{"formula": "Pd₂AgZn", "sg": "Fm-3m, #225", "xc": "LDA", "DOS within ~0.4 eV of E_F [states/eV per atom]": 0.236}
{"formula": "Co2FeSi", "sg": "Fm-3m", "case": "Hf substituting for Fe, 1 in 8", "xc": "PBEsol", "DOS within ~0.4 eV of E_F [states/eV per atom]": 1.033, "spin polarisation near the Fermi level [%]": -61.97, "net spin magnetic moment per cell [μ_B]": 37.78, "maximum local spin moment [μ_B]": 2.750}